Computed values

Crystal; Symmetry; Case; Theory; Result
ordered AlSb0.125As0.875; F-43m; Hf_Al center, ordered alloy, 16e, As×4 at 2.48 Å on average; r2SCAN meta-GGA; "d_NN(Hf–As) at q = 0 2.60 angstrom; off-center displacement of Hf (charge state 0) 0.04 angstrom"
luzonite Ga3AlAs4; P-43m; Hf on Al's site, an ordered alloy; DD-RSH-CAM; "d_NN(Hf–As) at q = +1 2.58 angstrom; off-center displacement of Hf (charge state +1) 0.02 angstrom; d_NN(Hf–As) at q = 0 2.59 angstrom; off-center displacement of Hf (charge state 0) 0.01 angstrom"